Calculated properties

K₂SnAs₂O₆ (P3̄m1); r²SCAN; splitting of the top two valence bands: 0.00 eV
Cs2Li2HfTe4 (C222); r2SCAN+rVV10; splitting of the top two valence bands: 0.69 eV
YTa3O9 (P21/m); r²SCAN; splitting of the top two valence bands: 0.00 eV
SrZn₂AsN (Cmcm); r²SCAN; splitting of the top two valence bands: 0.14 eV
K2LiLuAs2 (Ibam); r2SCAN+rVV10; splitting of the top two valence bands: 0.63 eV
C₁₀H₈Cl₂N₂S₂Si (P1̄); r2SCAN+rVV10; splitting of the top two valence bands: 0.01 eV
RbNaPoCl₆ (P312); r2SCAN+rVV10; splitting of the top two valence bands: 0.28 eV
K2Cd2(SO4)3 (P212121); r²SCAN; splitting of the top two valence bands: 0.00 eV
K₃SmF₆ (P2₁/c); r²SCAN; splitting of the top two valence bands: 0.00 eV
C₁₉H₁₅N₃OS (P2₁); r2SCAN+rVV10; splitting of the top two valence bands: 0.00 eV
C₁₃H₁₃BrO₄S (P1̄); r2SCAN+rVV10; splitting of the top two valence bands: 0.18 eV
Ba₃(SeO₃)₂Br₂ (C2/c); r²SCAN; splitting of the top two valence bands: 0.00 eV
Cs₃GeF₇ (P4/mbm); r²SCAN; splitting of the top two valence bands: 0.00 eV
K₃CdB₅O₁₀ (P2₁/c); r²SCAN; splitting of the top two valence bands: 0.00 eV
C6H16BrN (P21); r2SCAN+rVV10; splitting of the top two valence bands: 0.00 eV
Ba5PtAs2O (Cmc21); r2SCAN+rVV10; splitting of the top two valence bands: 0.02 eV
CsRb2KAu4 (R-3m); r²SCAN; splitting of the top two valence bands: 1.85 eV
CsNbOBr₄ (C2); r2SCAN+rVV10; splitting of the top two valence bands: 0.05 eV
La3CuO6 (P2/m); r²SCAN; splitting of the top two valence bands: 0.24 eV
SbAsO₄ (P2₁/c); r²SCAN; splitting of the top two valence bands: 0.13 eV
HfF₄ (P2₁/c); r²SCAN; splitting of the top two valence bands: 0.00 eV
Li₂Mg₃F₈ (Cmce); r²SCAN; splitting of the top two valence bands: 0.00 eV
CuScSnSe₃ (Pnma); r²SCAN; splitting of the top two valence bands: 0.00 eV
Rb2SeBr4 (I4/mmm); r2SCAN+rVV10; splitting of the top two valence bands: 0.80 eV